Computed values

LDA predicts that neutral V_{Zn} (site 1 of 2) in 4H-zinc sulfide (P6₃mc) (simulation box of 32 atoms) (remark: doubtful: the moment doesn't fit the electron count, so bands are partly filled on this k-mesh) has a net spin magnetisation per cell of 0.678 μ_B and a largest local spin magnetic moment μ_spin of 0.136 μ_B.
LDA gives In_{Mo} (next to 6 S) in TaMo₃S₅Se₃ (P3m1) (11.1% In-doped) a net spin magnetisation per cell of 0.001 μ_B and a largest local spin magnetic moment μ_spin of 0.000 μ_B.
GGA-PBE gives Pb_{Ga} in GaAl₅N₆ (gallium aluminum nitride) (R3) (1 in every 4 substituted) a net spin magnetisation per cell of 0.996 μ_B and a largest local spin magnetic moment μ_spin of 0.157 μ_B.
GGA-PBE predicts that C_{N} (site 1 of 2) in Ti₄N₄SO (Cm) (1 in every 12 substituted) has a net spin magnetisation per cell of 1 μ_B and a largest local spin magnetic moment μ_spin of 0.317 μ_B.
GGA-PBE gives Al_{Sn} in zinc metastannate (P2/c) (12.5% Al-doped) (remark: doubtful: the moment doesn't fit the electron count, so bands are partly filled on this k-mesh) a net spin magnetisation per cell of 0.778 μ_B and a largest local spin magnetic moment μ_spin of 0.149 μ_B.
r²SCAN gives Cr_{Ni} in ilmenite-type nickel titanate (1 in every 8 substituted) (remark: not the ground state) a net spin magnetisation per cell of 16 μ_B and a largest local spin magnetic moment μ_spin of 2.395 μ_B.
PBE+D3(BJ) gives a neutral Ga-on-S antisite in beta-GaS (P63/mmc) (32-atom cell) (remark: doubtful: the moment doesn't fit the electron count, so bands are partly filled on this k-mesh) a net spin magnetisation per cell of 0.556 μ_B and a largest local spin magnetic moment μ_spin of 0.074 μ_B.
GGA-PBE gives neutral V_{In} (site 2 of 3) in In₃AlN₄ (indium aluminum nitride) (Pm) (simulation box of 32 atoms) a net spin magnetisation per cell of 3.001 μ_B and a largest local spin magnetic moment μ_spin of 0.449 μ_B.
rSCAN gives Bi_{Te} in a sheet of gallium telluride (1 in every 18 substituted) (remark: doubtful) a net spin magnetisation per cell of 1 μ_B.
GGA-PBE predicts that Nb_{W} in WMoS₃Te (P3m1) (-1.5% biaxial strain in the (0001) plane (indexed on the ordered cell), 1 in 4) (remark: doubtful) has a net spin magnetisation per cell of 0.000 μ_B and a largest local spin magnetic moment μ_spin of 0.000 μ_B.
GGA-PBEsol gives Nb substituting for Zr in Sr2ZrTiO6 (I4/m) (1 in 4) (remark: doubtful) a net spin magnetisation per cell of 0.254 μ_B and a largest local spin magnetic moment μ_spin of 0.029 μ_B.
GGA-PBE predicts that Zn_{Sc} in ScInAl₂O₆ (scandium indium aluminum oxide) (R3) (1 in every 4 substituted) has a net spin magnetisation per cell of 1 μ_B and a largest local spin magnetic moment μ_spin of 0.108 μ_B.
GGA-PBEsol predicts that P_{O} (site 2 of 4) in CdZn₂O₃ (cadmium zinc oxide) (R3) (1 in every 12 substituted) has a net spin magnetisation per cell of 1 μ_B and a largest local spin magnetic moment μ_spin of 0.254 μ_B.
r²SCAN predicts that Sr_{La} in Ba₂LaNbO₆ (barium lanthanum niobium oxide) (C2/m) (1 in every 4 substituted) has a net spin magnetisation per cell of 1 μ_B and a largest local spin magnetic moment μ_spin of 0.077 μ_B.
LAK predicts that Sn_{Bi} in a sheet of MnBi₂Te₄ (manganese bismuth telluride) (12.5% Sn-doped) has a net spin magnetisation per cell of 19 μ_B and a largest local spin magnetic moment μ_spin of 4.370 μ_B.
PBE+D3(BJ)+U predicts that Al substituting for Zn in ZnSb2O4 (P42/mbc) (1 in 4) (remark: doubtful) has a net spin magnetisation per cell of 0.001 μ_B and a largest local spin magnetic moment μ_spin of 0.000 μ_B.
LDA gives Al_{Ge} (site 2 of 2) in a sheet of GeAsSe (1 in every 8 substituted) (remark: doubtful) a net spin magnetisation per cell of 0.489 μ_B and a largest local spin magnetic moment μ_spin of 0.025 μ_B.
GGA-PBEsol gives Si_{N} in calcium nitride chloride (R3̄m) (1 in every 7 substituted) a net spin magnetisation per cell of 1 μ_B and a largest local spin magnetic moment μ_spin of 0.309 μ_B.
rev-vdW-DF2 predicts that C_{N} (next to 3 Al and 3 Y) in Y₂ScAlN₄ (yttrium scandium aluminum nitride) (R3̄m) (1 in every 16 substituted) has a net spin magnetisation per cell of 0.926 μ_B and a largest local spin magnetic moment μ_spin of 0.256 μ_B.
r²SCAN predicts that As_{S} in manganese sulfide (R3̄m) (1 in every 14 substituted) (remark: doubtful) has a net spin magnetisation per cell of 0.324 μ_B and a largest local spin magnetic moment μ_spin of 4.293 μ_B.
GGA-PBE predicts that neutral V_{Zr} in Zr₃Si₃N₈ (R3) (simulation box of 28 atoms) (remark: doubtful: the moment doesn't fit the electron count, so bands are partly filled on this k-mesh) has a net spin magnetisation per cell of 2.958 μ_B and a largest local spin magnetic moment μ_spin of 0.671 μ_B.
revTPSS predicts that a neutral Ca vacancy in CdCaO2 (P-4m2) (32-atom cell) has a net spin magnetisation per cell of 2 μ_B and a largest local spin magnetic moment μ_spin of 0.299 μ_B.
GGA-PBE predicts that a neutral K vacancy (10-fold site) in K3ZnH5 (I4/mcm) (36-atom cell) has a net spin magnetisation per cell of 0.999 μ_B and a largest local spin magnetic moment μ_spin of 0.137 μ_B.
LDA gives Se substituting for Br in a sheet of AuBr (1 in 18) (remark: doubtful: the moment doesn't fit the electron count, so bands are partly filled on this k-mesh) a net spin magnetisation per cell of 0.641 μ_B and a largest local spin magnetic moment μ_spin of 0.160 μ_B.
LAK gives F_{O} (6-fold site) in Sr₂TiRuO₆ (strontium titanium ruthenium oxide) (I4/m) (16.7% F-doped) a net spin magnetisation per cell of 1 μ_B and a largest local spin magnetic moment μ_spin of 0.774 μ_B.
LDA gives Ga_{Si} in Ge₃Si₃N₈ (P6̄) (1 in every 6 substituted) (remark: doubtful) a net spin magnetisation per cell of 0.002 μ_B and a largest local spin magnetic moment μ_spin of 0.001 μ_B.
GGA-PBEsol predicts that Sb_{S} (next to 1 Cd and 3 Zn) in CdHgZnS₃ (cadmium mercury zinc sulfide) (P3m1) (8.33% Sb-doped) (remark: doubtful: the moment doesn't fit the electron count, so bands are partly filled on this k-mesh) has a net spin magnetisation per cell of 0.556 μ_B and a largest local spin magnetic moment μ_spin of 0.111 μ_B.
LDA gives neutral V_{H} in Cu₄NH (P4̄2m) (biaxially strained by +1.2% in the (001) plane, cell of 24 atoms) (remark: doubtful) a net spin magnetisation per cell of 0.001 μ_B and a largest local spin magnetic moment μ_spin of 0.000 μ_B.
PW91 predicts that Bi_{S} in a sheet of WSSe (1 in every 12 substituted) (remark: doubtful) has a net spin magnetisation per cell of 1 μ_B.
GGA-PBE predicts that neutral V_{In} in zinc blende indium nitride (simulation box of 32 atoms) has a net spin magnetisation per cell of 3.074 μ_B and a largest local spin magnetic moment μ_spin of 0.519 μ_B.
GGA-PBE gives neutral V_{Si} in stishovite (silica) (biaxially strained by +1.2% in the (001) plane, cell of 24 atoms) (remark: doubtful: the moment doesn't fit the electron count, so bands are partly filled on this k-mesh) a net spin magnetisation per cell of 3.304 μ_B and a largest local spin magnetic moment μ_spin of 0.433 μ_B.
HSE gives Sb substituting for Te in Cd3Se2Te (P3m1) (1 in 4) (remark: doubtful) a net spin magnetisation per cell of 0.000 μ_B and a largest local spin magnetic moment μ_spin of 0.000 μ_B.